First-principles data

Formula & Space group & System & Method & Remark & Result \\
\hline
Rh & Fm-3m & (7 5 -1) surface, unreconstructed, vicinal to (110) & LDA on rescaled PBEsol geometries & not checked against measurements & surface energy 3.18 J/m² \\
CCCC(C)O* dissociating to CCCCC* + O* on Al/Cu-terminated η2-CuAl(001) (b < c < a) & - & - & harmonic transition-state theory on rev-vdW-DF2 & this method missed its lab check on barriers; the surface itself rearranges & log10 of the forward rate constant in s⁻¹ (200 °C) 1.4; log10 of the forward rate constant in s⁻¹ (300 °C) 3.5; log10 of the forward rate constant in s⁻¹ (400 °C) 5.0; log10 of the backward rate constant in s⁻¹ (300 °C, per site at unit coverages) -4.1 \\
CH3CHOH adsorbed on Mo(110) precovered with 10.7 CO per nm² & - & 1.12 nm² cell & rev-vdW-DF2 & this method missed its lab check on clean surfaces; includes a transfer of charge that depends on the cell, and is probably overstated; it binds differently on the clean surface & change in adsorption energy from the clean surface (positive if weaker) 0.75 eV \\
a Ge vacancy near the interface of Al2O3 on Ge(001) & - & 4.7 Å into the Ge from interface 1, the upper (001) face of Ge against Al2O3, at a site bonded to 4 Ge & hybrid DFT (HSE06) & one site in one model & net spin moment (charge state -2) 0.00 μB; shortest distance across the vacancy, Ge-Ge (charge state -2) 3.08 Å \\
SiHCl$_3$ on a NiSi(010) surface terminated by both Ni and Si atoms (indexed with b < a < c) & - & - & RPBE//rev-vdW-DF2 & the same calculation in rev-vdW-DF2 missed its lab check; some starts fell apart, so it may be short-lived & adsorption energy (negative if bound) 0.14 eV; formation energy (against HCl(g), SiH4(g) and H2(g)) -2.00 eV \\
SrO-terminated tetragonal SrTiO$_3$ (001), originally clean, after adsorbing 9.9 HBr per square nanometre & - & surface area of 1.21 nm² per cell & RPBE//r²SCAN+rVV10 & a lower structure may exist; a rebuilt layer, which a real surface needn't reach & shift of the vacuum level from the unmodified surface (against the potential deep in the slab) 4.38 eV \\
amorphous Si$_{46}$N$_{32}$C$_{26}$H$_{28}$ (SiCN:H, [H] = 21 at.%) & - & reaction Si-C + H2 → Si-H + H-C of one molecule with one Si-C bond, at one 2.03 Å bond picked for a low transition state, with the attacked Si bonded to 2 N and 2 C, and the leaving C to 4 Si at angles of 112°, 121° and 131° to the bond, before the molecule comes & r²SCAN+rVV10 & the glass is a bond-switching model & Bader charge of the attacked Si 2.72 e; Bader charge of the leaving C -2.41 e \\
amorphous In-Ga-Zn oxide (In:Ga:Zn = 4:1:1) & - & O atom (bonded to 2 In and 1 Zn at 1.85 to 2.23 Å), defect-free, quenched sample 7 & HSE06 on r²SCAN geometries & such values missed their lab check; a learned potential made the glass & quadrupole coupling C_Q of ¹⁷O 4.29 MHz \\
elementary step *Al(CH3)3 + *WBr5 → *Al(CH3)3Br + *WBr4 on the W(110) surface & - & - & RPBE//rev-vdW-DF2 & only an estimate, as no saddle converged; the top lies below the separated reactants or products & activation barrier from the separately adsorbed reactants -0.21 eV \\
Ru(0001) surface with a 1/4 ML p(2×2) oxygen adlayer in hcp hollow sites & - & surface Ru atom (bonded to 9 Ru, and to O of the adsorbate; 1.2 Å below the adsorbate-free surface's top heavy atom) beside intact adsorbed BuPO3H2, at a coverage of 0.57/nm² & r²SCAN on r²SCAN+rVV10 geometries & - & Bader charge of Ru (ground state) 0.21 e; Bader charge of Ru (with the core hole, counting its charge) -0.10 e \\
hydroxylated monoclinic HfO2(-111), with 2.3 terminal OH and 2.3 bridging OH per nm² & - & surface O atom (bonded to 2 Hf, and to Al of the adsorbate; 0.7 Å below the adsorbate-free surface's top heavy atom) beside the adsorbed product of the step O-H* + AlMe3 → O-AlMe2* + CH4, coverage 0.76 per nm² & PBEsol ΔSCF on r²SCAN+rVV10 geometries & its lab check passed, but had no case like this; the product may have lower forms & core-level O 1s binding energy (from the vacuum level of the adsorbate-free surface, calibrated to one measured line) 535.28 eV; core-level O 1s binding-energy shift (relative to the substrate's own line) -0.07 eV \\
ZnO (zinc(II) oxide) & - & Al$_{\mathrm{Zn}}$–Li$_{\mathrm{Zn}}$, charge 0, Cs symmetry, local vibrational mode: the highest of 10, mainly a stretch of O-Al & DFT (r2SCAN) & - & share of the mode's kinetic energy (on an O 1.76 Å from the defect's Al) 0.56; share of the mode's kinetic energy (on the defect's Al) 0.38; angle of the motion from the c axis (for the defect's Al) 78 degrees \\